Computed values

La2SiO5 (lanthanum monosilicate) [I41/amd] was studied in PET-MAD-S 1.6 (machine-learned potential) (remark: without LO-TO splitting), where its maximum zone-center phonon frequency (no LO-TO splitting) equals 840 1/cm. LaYPS [R3m] was studied in hybrid DFT (HSE06), where its DOS near E_F (about ±0.2 eV) equals 0.299 states/eV per atom and its average v_F equals 7.623 10⁵ m/s.